{"formula": "Li4SrCu2", "sg": "Cmmm, No. 65", "xc": "r2SCAN", "density [g/cm³]": 2.79, "energy above competing phases [meV/atom]": 47, "cohesive energy [eV/atom]": 2.25, "states at Fermi level [per eV per atom]": 0.38}
{"formula": "HgGa4Sb4Te", "sg": "R3m, No. 160", "xc": "r2SCAN", "density [g/cm³]": 6.05, "energy above competing phases [meV/atom]": 8, "cohesive energy [eV/atom]": 2.65}
{"formula": "CaLa2O2", "sg": "I4/mmm, No. 139", "xc": "r2SCAN", "density [g/cm³]": 3.82, "energy above competing phases [meV/atom]": 87, "cohesive energy [eV/atom]": 5.55, "states at Fermi level [per eV per atom]": 0.53}
{"formula": "scheelite-type NaCeMo2O8", "sg": "I-4, No. 82", "xc": "r2SCAN", "density [g/cm³]": 4.93, "energy above competing phases [meV/atom]": -41, "cohesive energy [eV/atom]": 5.86}
{"formula": "Ti3Sn7O20", "sg": "Cmmm, No. 65", "xc": "r2SCAN", "density [g/cm³]": 6.18, "energy above competing phases [meV/atom]": 30, "cohesive energy [eV/atom]": 5.40}
{"formula": "Hf3C2", "sg": "C2/m, No. 12", "xc": "r2SCAN+rVV10", "density [g/cm³]": 12.55, "energy above competing phases [meV/atom]": -13, "cohesive energy [eV/atom]": 8.05, "states at Fermi level [per eV per atom]": 0.33}
{"formula": "LaBN2", "sg": "R-3c, No. 167", "xc": "r2SCAN", "density [g/cm³]": 5.66, "energy above competing phases [meV/atom]": 16, "cohesive energy [eV/atom]": 6.47}
{"formula": "orthorhombic perovskite ScCrO3", "xc": "r2SCAN+U", "density [g/cm³]": 4.83, "energy above competing phases [meV/atom]": 23}
{"formula": "KLaSiSe4", "sg": "P21, No. 4", "xc": "r2SCAN", "density [g/cm³]": 4.16, "energy above competing phases [meV/atom]": -45, "cohesive energy [eV/atom]": 4.30}
{"formula": "Sr3Be2O5", "sg": "P21/c, No. 14", "xc": "r2SCAN+rVV10", "density [g/cm³]": 4.38, "energy above competing phases [meV/atom]": 4, "cohesive energy [eV/atom]": 5.80}
{"formula": "chalcopyrite CuInS2", "experiment": "density = 4.74 g/cm³ (roquesite, X-ray density)", "xc": "r2SCAN", "density [g/cm³]": 4.75, "energy above competing phases [meV/atom]": -43, "cohesive energy [eV/atom]": 3.68}
{"formula": "Cs24Cr7WO28", "sg": "P1", "xc": "HSE06", "density [g/cm³]": 4.69}
{"formula": "YBiFe6(BO3)8", "sg": "P2", "xc": "r2SCAN+U", "density [g/cm³]": 4.55, "energy above competing phases [meV/atom]": 15}
{"formula": "antiperovskite Sc3InN", "xc": "r2SCAN", "density [g/cm³]": 4.96, "energy above competing phases [meV/atom]": -113, "cohesive energy [eV/atom]": 5.12, "states at Fermi level [per eV per atom]": 0.47}
{"formula": "Na8Cu5O10", "sg": "Cm", "xc": "r2SCAN", "density [g/cm³]": 3.67, "energy above competing phases [meV/atom]": -1, "cohesive energy [eV/atom]": 3.68}
{"formula": "CaCo2Si2", "sg": "I4/mmm, No. 139", "xc": "r2SCAN", "density [g/cm³]": 4.83, "energy above competing phases [meV/atom]": -49, "cohesive energy [eV/atom]": 4.71, "states at Fermi level [per eV per atom]": 0.32}
{"formula": "K4Hf5O12", "sg": "P-3m1, No. 164", "xc": "r2SCAN", "density [g/cm³]": 6.85, "energy above competing phases [meV/atom]": -21, "cohesive energy [eV/atom]": 6.54}
{"formula": "MgPa2O6", "sg": "Immm, No. 71", "xc": "r2SCAN", "density [g/cm³]": 8.72, "energy above competing phases [meV/atom]": -10, "cohesive energy [eV/atom]": 7.16}
{"formula": "KWN2", "sg": "I-42d, No. 122", "xc": "r2SCAN+rVV10", "density [g/cm³]": 5.79, "energy above competing phases [meV/atom]": 90, "cohesive energy [eV/atom]": 5.28, "states at Fermi level [per eV per atom]": 0.45}
{"formula": "MgCd3S4", "sg": "P-43m, No. 215", "xc": "r2SCAN", "density [g/cm³]": 4.11, "energy above competing phases [meV/atom]": 11}
{"formula": "CrAl7", "sg": "Fm-3m, No. 225", "case": "no spin", "experiment": "CrAl7 (orthorhombic): density = 3.027 g/cm³ (X-ray)", "xc": "r2SCAN", "density [g/cm³]": 3.33, "cohesive energy [eV/atom]": 3.50, "states at Fermi level [per eV per atom]": 0.965}
{"formula": "SrLa5Te8", "sg": "I-4, No. 82", "xc": "r2SCAN+rVV10", "density [g/cm³]": 6.56, "energy above competing phases [meV/atom]": 1, "cohesive energy [eV/atom]": 4.98, "states at Fermi level [per eV per atom]": 0.60}
{"formula": "Ca3Co4Ga4", "sg": "I-43m, No. 217", "xc": "r2SCAN", "density [g/cm³]": 5.25, "energy above competing phases [meV/atom]": 72, "cohesive energy [eV/atom]": 3.61, "states at Fermi level [per eV per atom]": 0.28}
{"formula": "orthorhombic perovskite LaInO3", "xc": "r2SCAN", "density [g/cm³]": 7.12, "energy above competing phases [meV/atom]": -31, "cohesive energy [eV/atom]": 5.77}